First-principles data

- transition state (TS) of the reaction Si(CH3)3(OCH3)(g) + Si(NH2)4(g) → Si(CH3)3(NHSi(NH2)3)(g) + CH3OH(g), singlet path; second reactant: a molecular model of an amino group; surface modeled: silicon nitride: ωB97X-D3(BJ) interatomic distance R(Si-O) of the cleaving bond 2.34 Å, Mayer bond order (MBO) of the Si–O bond being broken 0.31, interatomic distance R(H-N) of the cleaving bond 1.11 Å, Mayer bond order (MBO) of the H–N bond being broken 0.67, forming Si–N bond length 1.86 Å, Mayer bond order (MBO) of the Si–N bond being formed 0.80